Simulation summary

hexagonal AuPSr (space group P63/mmc) by r²SCAN -> V/N 23 Å^3/atom
MgZn5O6 (space group Pm), neutral Zn vacancy (site 2 of 5), 24-atom cell, from the pure elements by SevenNet-0 (machine-learned potential) -> formation energy 5.6 eV